With r²SCAN+rVV10, we obtain for the reaction 1/2 H2(g) → H(surface) on initially unpassivated, dimerized germanium (100) in the buckled p(2×2) structure, after adsorbing 3.1 hydrogen atoms per nm² (in-plane supercell area: 1.28 nm2) (remark: this method missed its lab check on metals) a mean reaction energy between zero coverage and this coverage of -0.62 eV and a mean differential reaction energy over the coverage step from 1.6 per nm² to this coverage of -0.62 eV.
With HSE06-D3(BJ)//r²SCAN+rVV10 with a ωB97M-V cluster correction, we obtain for the reaction H(g) + CH3* → CH2* + H2(g) (abstraction by a radical) at a surface C atom on otherwise H-terminated diamond (111) surface (neighbouring C site occupied by H, cell area 0.88 nm²) (remark: not checked against measurements) a precursor-state adsorption energy before reaction (negative = bound) of 0.00 eV, an overall reaction energy, from separated reactants to separated products of -0.15 eV, a reaction energy ΔE, separated reactants → adsorbed products (before desorption) of -0.20 eV and a desorption energy of the gaseous product of 0.05 eV.
With harmonic transition-state theory on RPBE//rev-vdW-DF2, we obtain for the reaction WH2(cyclo[CCHCHCHCH])(Cp)* → WH2(Cp)* + cyclo[CCHCHCHCH]* on W(110) a log10 kf(200 °C) in s⁻¹ of 3.5, a log10 kf(300 °C) in s⁻¹ of 5.3, a log10 kf(400 °C) in s⁻¹ of 6.5 and a log10(k_rev/s⁻¹) at 300 °C, per site at unit coverages of 4.0.
Calculations on a surface Mo atom (bonded to 10 Mo, and to F of the adsorbate; 0.1 Å above the adsorbate-free surface's top heavy atom; one of 5 alike) beside intact adsorbed WF6 on bare Mo(110) surface (surface coverage 0.89 nm⁻²) with r²SCAN+rVV10 (remark: partly dissociated, with a bond stretched by over 18%; at best metastable, as a reacted form is lower) yield a length of the shortest molybdenum–molybdenum bond of 2.69 angstrom, a maximum bond distance r_max(Mo–Mo) of 3.33 angstrom and a molybdenum–fluorine bond distance to the adsorbate of 2.18 angstrom.
Calculations on zinc blende AlN with Gd on 33.3% of the cation sites (stress-free, one quasi-random Al32Gd16N48 cell) with r²SCAN+rVV10 (remark: not checked against measurements) yield a lattice constant a of 4.669 angstrom.
Calculations on a vacancy of Zn in wurtzite ZnO in P63mc (in its lowest form at each charge) with DD-r²SCAN (remark: not checked against measurements) yield a relaxation volume of the defect with charge -1, electron chemical potential at the VBM of 2.4 Å3, a trace of the relaxation volume tensor for q = -1, EF at the CBM of -0.1 Å3, a dΔE_f/dε for (001) in-plane biaxial strain (positive in tension), q = -1, εF = 0 at the VBM of -19 meV/%, a minimum ∂E_form/∂ε over orientations, uniaxial tension along [100] with lateral relaxation, charge state -1, Fermi level at Ev of -9 meV/% and a maximum strain derivative of the defect formation energy over orientations, uniaxial tension along [100], charge state -1, Fermi level at the VBM of -3 meV/%.
Calculations on the loss of I⁻ from VI4 on gas-phase electron attachment to leave neutral VI3 with r²SCAN-D4//ωB97X-D3(BJ) (remark: not checked against measurements) yield a thermochemical threshold at 0 K of -0.88 eV.
Calculations on bis(dimethylamino)dimethylsilane adsorbed on amorphous Si3N4, surface groups: 4.3 NH2/nm² + 4.3 NH/nm² (1.16 nm² periodic slab model) with r²SCAN+rVV10 (remark: not checked against measurements; one patch of a glass that a learned potential made; the slab has a lower form) yield a molecular adsorption energy, E(surface + molecule) − E(surface) − E(molecule) of -0.75 eV.
With rev-vdW-DF2, we obtain for CH2CCC_ads → CH2C_ads + C2_ads on the Ni/Si-terminated (111) face of NiSi (areal density of preadsorbed Si = 13.0 nm⁻²) (periodic surface cell of 1.16 square nanometres) (remark: this method missed its lab check on clean surfaces' barriers; the clean surface was searched harder than the layer) a transition-state energy relative to that on the clean surface, both referenced to the gas phase of 0.61 eV.
With r2SCAN meta-GGA, we obtain for a Ga atom (with a share of the trapped electrons; neighbours O at 1.82, 1.87 and 1.99 Å; nearest metal Zn at 2.62 Å; 1.5 Å from the defect) at an O vacancy holding one H (charge -1; as H on metal; the missing O was bonded to 1 Ga and 3 Zn; nearest metals Ga at 1.5 Å, Zn at 1.7 Å, Zn at 1.8 Å, Zn at 2.0 Å and Ga at 3.3 Å) in a-Ga-Zn-O (cation ratio Ga:Zn = 1:1) (remark: such values missed their lab check; a learned potential made the glass; metals trap two of the electrons, and in HSE06 such forms are almost never as stable as charge +1) a C_Q (e²qQ/h) of ⁷¹Ga of 25.8 MHz and a η (EFG) of 0.29.
Calculations on In on C's site in 4H-SiC in P63mc (on the 2b site with 4 Si neighbours at a mean 1.88 Å) with r²SCAN with HSE06 band edges (remark: a charge may not be stable; this method missed its lab check) yield a maximum stable charge state, q_max of 4 e.
Calculations on Si(CH3)3(OC(CF3)(CHC(CF3)(O)))/Ru(0001) with optB88-vdW//rev-vdW-DF2 (remark: the same calculation in rev-vdW-DF2 missed its lab check) yield a binding energy to the surface (negative if bound) of -2.83 eV and a formation energy relative to CH4(g), SiH4(g), H2O(g), HF(g) and H2(g) of 6.74 eV.
With HSE06 on r²SCAN+rVV10 geometries, we obtain for the polar Pca2₁ phase of HfO2 with 3.12 cat.% Ba and compensating vacancies on 1.56% of O sites ((001) film, -2% biaxial strain, Hf31BaO63 SQS cell, homogeneous polarization switching with polar and spacer layers interchanged) a theoretical E_gap (at the transition state) of 5.7 eV.
With r2SCAN meta-GGA, we obtain for the Ar_{i} defect in ZnInGaO4 in R3m, rhombohedral a Bader charge of the Ar atom in charge state +2 of 0.00 e and a Bader charge of the Ar atom in charge state 0 of -0.06 e.
With HSE06 (partly with r²SCAN force constants) + T-matrix and Boltzmann transport, we obtain for C on O's site in beta-Ga2O3 in C2/m (threefold (two tetrahedral Ga neighbors) O site, neutral, C relaxed off the site, 1e20 defects/cm³) (remark: the same calculation in r2SCAN missed its lab check; the longest shear waves are probably too slow) a ⟨τph-def⁻¹⟩ at 1 THz (mass difference only) of 0.00023 ns⁻¹.
With r²SCAN+rVV10, we obtain for a surface O atom (bonded to H and Si, and to Al of the adsorbate; donating an H bond to O; 0.1 Å below the adsorbate-free surface's top heavy atom) beside intact adsorbed AlHMe2 on amorphous SiO2 with 4.1 OH groups/nm² (surface coverage 0.69 nm⁻²) (remark: one small patch, and a learned potential made the glass; the surface is metastable, as it has a lower form; at best metastable, as a reacted form is lower) a length of the O–H bond of 1.01 angstrom, a length of the O–Si bond of 1.64 angstrom, an oxygen–aluminum bond distance to the adsorbate of 1.97 angstrom and a hydrogen-bond distance from the donated H to the O acceptor of 1.52 angstrom.
With rev-vdW-DF2, we obtain for Al(C2H5)(acac) adsorbed on Al/Co-terminated CoAl(110) (acac: acetylacetonate) (remark: the program warned about an electronic state) a d_max(C-C) within the adsorbate of 1.53 angstrom, a longest Al-O bond length in the adsorbate of 1.88 angstrom and a longest C-O bond length in the adsorbate of 1.46 angstrom.
With RPBE//rev-vdW-DF2, we obtain for the decomposition of adsorbed star-like C4 to adsorbed CCC and an adsorbed C atom over Si-terminated TaSi2(10-12) (star-C4: three bare carbon atoms around a fourth) (remark: not checked against measurements; the surface itself rearranges) a reaction energy relative to isolated adsorbed species, without coadsorbate interactions of 0.31 eV.
With HSE06 on r²SCAN geometries, we obtain for an O atom (neighbours In at 2.12 Å (which has 4 O), In at 2.19 Å (5 O), In at 2.27 Å (7 O), In at 2.28 Å (5 O); 2.64 Å from the defect) at an O vacancy (charge +1; the missing O was bonded to 2 In and 1 Ga; nearest metals Ga at 2.0 Å, In at 2.1 Å, In at 2.2 Å, Ga at 3.7 Å and In at 3.7 Å) in a-In-Ga-O (cation ratio In:Ga = 1:1) (remark: not checked against measurements; a learned potential made the glass; this form is never the stable one in HSE06) an isotropic component of the ¹⁷O hyperfine tensor of -82.0 MHz, a principal ¹⁷O hyperfine coupling constant of smallest magnitude of -69.0 MHz, a principal value of A(¹⁷O) with the second-largest magnitude of -70.0 MHz and a ¹⁷O hyperfine coupling Azz (largest-magnitude principal value) of -108 MHz.
Calculations on a random atom in amorphous In-Ga-Zn oxide (In:Ga:Zn = 3:2:1) (defect-free) with LAK ΔSCF on r²SCAN geometries (remark: not checked against measurements; a learned potential made the glass) yield a Ga 2p ⟨ΔEb⟩ over 4 sites (zero at the mean Ga binding energy of the film without defects) of 0.19 eV, a shift in Ga 2p core-electron binding energy (ΔCEBE) from the Ga average of the film without defects, minimum of 4 sites of -0.05 eV, an Eb(Ga 2p, highest of 4 sites) − Eb(Ga 2p, defect-free film mean) of 0.79 eV, a 1σ spread of the Ga 2p core-level binding-energy shift over 4 sites of 0.40 eV, an In 3d ⟨ΔEb⟩ over 4 sites (zero at the mean In binding energy of the film without defects) of 0.13 eV and a shift in In 3d core-electron binding energy (ΔCEBE) from the In average of the film without defects, minimum of 4 sites of -0.11 eV.
With HSE06 hybrid DFT, we obtain for O interstitial in 2:1:1 (In:Ga:Zn) amorphous In-Ga-Zn oxide (site whose relaxed q = 0 state is a peroxy group, bonds in Å: first O to Ga 2.09 and In 2.29, second O to In 2.18 and 2.19) (remark: a learned potential made the glass; not checked against measurements, and a related check on crystals missed; a single hole may be bound too weakly; one site in one model) an E_CBM - E(0/−1) of 0.51 eV, an E_CBM - E(−1/−2) of 1.07 eV, an E(0/−1) - E_VBM of 1.83 eV and an E(−1/−2) - E_VBM of 1.27 eV.
Calculations on SrIrP in P213 (r2SCAN structure) with PBEsol + Boltzmann transport with a constant mean free path (remark: the same calculation in r2SCAN missed its lab check) yield an apparent charge-carrier density from the modulus of the mean Hall constant at 295 K of 0.626 ×10²² cm⁻³ and a 295 K Hall mobility per nm of MFP of 2.59 cm²/(V s).
With PBE0-D3(BJ), we obtain for gaseous Sn(OMe)2 a dipole moment of 1.76 D, an energy of the highest occupied molecular orbital of -7.30 eV, a theoretical HOMO–LUMO gap of 5.33 eV, a ZPE of 216.4 kJ/mol, a standard entropy S° at 298 K of 377 J/(mol K) and a harmonic wavenumber of the strongest infrared band of 1107 cm^-1.
Calculations on ZrCl4/bixbyite-In2O3(111) (clean surface) (coverage 0.56 per nm², reacted: split into ZrCl3 (on In and O) and Cl (on In), 1 Zr-Cl bond opened) with ωB97M-V//r²SCAN+rVV10 (remark: not checked against measurements; other products may be lower) yield an E_ads for reactive adsorption from the gas phase (negative if exothermic) of -3.76 eV.
With LC-ωPBE-D3(BJ)/SMD//B3LYP-D4, we obtain for the reaction in water of the OH⁻ anion with the silicon nitride model compound Si(NH2)F2-N(SiH3)2 to break the Si–N bond (3 added explicit waters, c(etchant) = 1 mol/L, associative path instead of the lowest path located) (remark: this method missed its lab check; ωB97M-V's Si-N barriers are far below those from measured etch rates) an effective activation Gibbs energy at 25 °C (maximum rise above the lowest preceding minimum, reactants included) of 65.2 kJ/mol.
With r²SCAN+rVV10, we obtain for Ge-substituted anatase TiO2 (4 Ge on Ti sites per 8 formula units) (one quasirandom arrangement, vanishing stress tensor, sp. gr. P2221) (remark: not checked against measurements) a fraction of O character at the top of the valence band of 0.98 and a Ti character of the CBM of 0.98.
Calculations on the gas-phase reaction Hf(hmds)(OMe)3 → Hf(OMe)3 + hmds (hmds: bis(trimethylsilyl)amido) with ωB97M-V//PBE0-D3(BJ) (remark: not checked against measurements) yield a bond dissociation enthalpy (BDE) at 298 K of 472.6 kJ/mol, a G(products) − G(reactants) at 298 K and 1 bar of 401 kJ/mol, a G(products) − G(reactants) at 500 K and 1 bar of 350 kJ/mol and a G(products) − G(reactants) at 700 K and 1 bar of 300 kJ/mol.
With RPBE ΔSCF on r²SCAN+rVV10 geometries, we obtain for an N atom (bonded to 2 C and Ta; N-C 1.40 to 1.46 Å, N-Ta 2.07 Å; one of 3 alike) of intact adsorbed Ta(NMe2)5 on Ir(111), with a quarter layer of O in fcc hollows (2×2) (coverage 0.98 per nm²) (remark: not checked against measurements; at best metastable, as a reacted form is lower) a core-level N 1s binding-energy shift (relative to N bonded to 2 C and Ta in gaseous Ta(NMe2)5, 1.44, 1.45 and 2.03 Å from its heavy neighbours, after adding the adsorbate-free surface's work function) of 0.54 eV.
Calculations on the gas-phase reaction Ta(NtBu)Br3 → Ta(NtBu)Br2 + Br with ωB97M(2)//PBE0-D3(BJ) yield a bond dissociation enthalpy (BDE) at 298 K of 414.2 kJ/mol.
Calculations on the reaction Hf(NMe2)* + 3 F* → Hf vacancy + HfF3(NMe2)(g) at a top Hf atom (originally bonded to 6 F) on (100) HfF4 (in-plane supercell area: 1.52 nm2) with HSE06-D3(BJ)//r²SCAN+rVV10 (remark: not checked against measurements) yield a desorption energy (E_des) of the etch product of 3.64 eV.
Calculations on the decomposition SiH3I* → SiH3* + I* over Si-terminated IrSi(011), indexed with b < a < c with optB88-vdW//rev-vdW-DF2 (remark: the same calculation in rev-vdW-DF2 missed its lab check; the saddle has no imaginary mode on a rigid slab; it probably has a faster way to split; the saddle is mainly another motion than the bond's breaking) yield an intrinsic activation energy of the surface step, from the adsorbed reactant of 0.05 eV and an ETS − E(gas-phase reactant) of -0.54 eV.
Calculations on Ti(NMe2)4 adsorbed on Si(100)-(2×1), with one NH2 and one H on each dimer, and every NH2 on the same side of the row (coverage 0.85 per nm², intact) with r²SCAN+rVV10 yield a deformation energy of the surface of 0.06 eV, a molecular deformation energy on adsorption of 0.08 eV, an interaction energy of the deformed adsorbate and surface of -0.81 eV and a nonlocal dispersion component of E_ads of -0.52 eV.